Computed values

Q: What does GGA-PBE give for trigonal ordered Nb0.5Ta0.5SSe (P3m1) ((0001) biaxial strain, ε = -1.5%)?
A: The electronic DOS in a window of about ±0.2 eV centered on the Fermi energy is 0.817 states/eV per atom.

Q: What does GGA-PBEsol give for Ni6GeSi (P4/mmm) (-3% biaxial strain in the (001) plane) (remark: doubtful)?
A: The electronic DOS in a window of about ±0.2 eV centered on the Fermi energy is 0.418 states/eV per atom.

Q: What does rev-vdW-DF2 give for rock salt VC (Fm-3m) ((001) biaxial strain, ε = +2%)?
A: The electronic DOS in a window of about ±0.2 eV centered on the Fermi energy is 0.591 states/eV per atom, the mean Fermi velocity ⟨v_F⟩ is 4.511 10⁵ m/s, the elastic strain energy is 15.59 meV atom⁻¹ and the mean in-plane normal stress in the tension-positive convention is 13.31 GPa.

Task: estimate the r²SCAN result for tetragonal InSnTe2 (P4/mmm).
Answer: electronic DOS in a window of about ±0.2 eV centered on the Fermi energy 0.392 states/eV per atom and mean Fermi velocity ⟨v_F⟩ 6.329 10⁵ m/s

Q: What does GGA-PBE give for tetragonal TiNbO4 (P-4m2)?
A: The electronic DOS in a window of about ±0.2 eV centered on the Fermi energy is 0.654 states/eV per atom, the spin polarization P close to the Fermi level is 89.38 % and the maximum local spin moment is 0.483 μ_B.

Q: What does rev-vdW-DF2 give for hexagonal TiReS4 (P-6m2) (pressurized to 2 GPa)?
A: The electronic DOS in a window of about ±0.2 eV centered on the Fermi energy is 0.727 states/eV per atom, the spin polarization P close to the Fermi level is 17.96 % and the maximum local spin moment is 0.180 μ_B.

Task: estimate the AM05 result for cubic BaNbO3.
Answer: electronic DOS in a window of about ±0.2 eV centered on the Fermi energy 0.245 states/eV per atom

Q: What does GGA-PBEsol give for KLaHfRuO6 (F-43m)?
A: The electronic DOS in a window of about ±0.2 eV centered on the Fermi energy is 0.274 states/eV per atom, the spin polarization P close to the Fermi level is -71.50 % and the maximum local spin moment is 1.357 μ_B.

Task: estimate the DFT-LDA result for hexagonal YSbTe4 (P-6m2).
Answer: electronic DOS in a window of about ±0.2 eV centered on the Fermi energy 0.601 states/eV per atom

Task: estimate the PBE+D3(BJ) result for Ge (R-3) (at 8 GPa).
Answer: electronic DOS in a window of about ±0.2 eV centered on the Fermi energy 0.122 states/eV per atom and enthalpy referenced to the diamond-type (A4) structure -8.540 meV atom⁻¹

Task: estimate the revTPSS result for orthorhombic ordered In0.5Al0.5P0.5Sb0.5 (Pmm2) (pressurized to 2 GPa).
Answer: electronic DOS in a window of about ±0.2 eV centered on the Fermi energy 0.357 states/eV per atom and mean Fermi velocity ⟨v_F⟩ 9.553 10⁵ m/s

Task: estimate the DFT-LDA result for famatinite Cu3SbS4 (I-42m) (+1.5% biaxial strain in the (001) plane) (remark: doubtful).
Answer: electronic DOS in a window of about ±0.2 eV centered on the Fermi energy 0.219 states/eV per atom

Task: estimate the DFT-LDA result for MoSn2S2Se4 (P-3m1).
Answer: electronic DOS in a window of about ±0.2 eV centered on the Fermi energy 0.236 states/eV per atom

Task: estimate the LAK result for orthorhombic ordered W0.5Mo0.5N (Pmm2) (+0.75% uniaxial deformation along [100]).
Answer: electronic DOS in a window of about ±0.2 eV centered on the Fermi energy 0.519 states/eV per atom and mean Fermi velocity ⟨v_F⟩ 5.528 10⁵ m/s

Task: estimate the rev-vdW-DF2 result for rhombohedral ReSSe (R3m).
Answer: electronic DOS in a window of about ±0.2 eV centered on the Fermi energy 0.752 states/eV per atom, mean Fermi velocity ⟨v_F⟩ 3.231 10⁵ m/s, isotropic shear modulus μ (Hill approximation) 26.08 GPa, modulus of elasticity (Hill average) 66.32 GPa, elastic tensor component C11 127.2 GPa and elastic tensor component C12 11.05 GPa

Task: estimate the LAK result for orthorhombic HfTi2TaSi4 (Pmmm) (pressurized to 16 GPa).
Answer: electronic DOS in a window of about ±0.2 eV centered on the Fermi energy 0.462 states/eV per atom

Q: What does r²SCAN give for Nb6CN2 (P-3m1) (-3% biaxial strain in the (0001) plane, other dimensions held) (remark: doubtful: the average over energy may be far from the value at the Fermi level itself, and can even change the other way)?
A: The electronic DOS in a window of about ±0.2 eV centered on the Fermi energy is 0.411 states/eV per atom.

Task: estimate the PW91 result for cubic TiTaRu2 (Fm-3m) (remark: doubtful).
Answer: electronic DOS in a window of about ±0.2 eV centered on the Fermi energy 0.833 states/eV per atom

Q: What does GGA-PBEsol give for trigonal AuBiTe2 (P3m1)?
A: The electronic DOS in a window of about ±0.2 eV centered on the Fermi energy is 0.292 states/eV per atom and the mean Fermi velocity ⟨v_F⟩ is 4.635 10⁵ m/s.

Q: What does vdW-DF give for rhombohedral Ir4Cd (R-3m)?
A: The electronic DOS in a window of about ±0.2 eV centered on the Fermi energy is 0.994 states/eV per atom.

Q: What does WC give for orthorhombic PtSi (Pnma) (+2% uniaxial strain along [010], other dimensions held)?
A: The electronic DOS in a window of about ±0.2 eV centered on the Fermi energy is 0.229 states/eV per atom.

Q: What does SCAN give for cubic PtNiSi (F-43m)?
A: The electronic DOS in a window of about ±0.2 eV centered on the Fermi energy is 0.607 states/eV per atom and the mean Fermi velocity ⟨v_F⟩ is 6.705 10⁵ m/s.

Task: estimate the DFT-LDA result for CoCu (P-6m2).
Answer: electronic DOS in a window of about ±0.2 eV centered on the Fermi energy 1.119 states/eV per atom, mean Fermi velocity ⟨v_F⟩ 2.948 10⁵ m/s, spin polarization P close to the Fermi level -68.35 % and maximum local spin moment 1.554 μ_B

Q: What does r²SCAN give for tetragonal CoCuAl2 (P4/mmm)?
A: The electronic DOS in a window of about ±0.2 eV centered on the Fermi energy is 0.260 states/eV per atom, the mean Fermi velocity ⟨v_F⟩ is 7.905 10⁵ m/s, the spin polarization P close to the Fermi level is 5.51 % and the maximum local spin moment is 0.767 μ_B.

Q: What does r²SCAN give for MnAl2B6 (R-3m)?
A: The electronic DOS in a window of about ±0.2 eV centered on the Fermi energy is 0.225 states/eV per atom, the spin polarization P close to the Fermi level is -6.09 % and the maximum local spin moment is 3.044 μ_B.

Task: estimate the GGA-PBE result for trigonal HfNb2N3 (P-3m1).
Answer: electronic DOS in a window of about ±0.2 eV centered on the Fermi energy 0.429 states/eV per atom

Q: What does GGA-PBEsol give for rhombohedral Bi2RuFeO6 (R3) (biaxially strained by +3% in the (0001) plane, cell otherwise fixed)?
A: The electronic DOS in a window of about ±0.2 eV centered on the Fermi energy is 0.718 states/eV per atom, the maximum local spin moment is 3.647 μ_B and the mean in-plane normal stress in the tension-positive convention is 10.23 GPa.

Q: What does GGA-PBE give for tetragonal BaPbNb2O6 (P4mm)?
A: The electronic DOS in a window of about ±0.2 eV centered on the Fermi energy is 0.293 states/eV per atom.

Task: estimate the r²SCAN result for rhombohedral HfWTi3C5 (R3m).
Answer: electronic DOS in a window of about ±0.2 eV centered on the Fermi energy 0.203 states/eV per atom

Task: estimate the revPBE result for tetragonal ordered Zr0.4Ti0.6N (I4/mmm) ((001) biaxial strain, ε = -0.75%).
Answer: electronic DOS in a window of about ±0.2 eV centered on the Fermi energy 0.406 states/eV per atom

Task: estimate the GGA-PBE result for Sr2HfRuO6 (C2/m) (+1% biaxial strain in the (001) plane).
Answer: electronic DOS in a window of about ±0.2 eV centered on the Fermi energy 0.285 states/eV per atom, spin polarization P close to the Fermi level -98.99 %, maximum local spin moment 1.403 μ_B, elastic strain energy 1.902 meV atom⁻¹ and mean in-plane normal stress in the tension-positive convention 2.496 GPa

Task: estimate the LAK result for hexagonal CaCu5 (P6/mmm).
Answer: electronic DOS in a window of about ±0.2 eV centered on the Fermi energy 0.405 states/eV per atom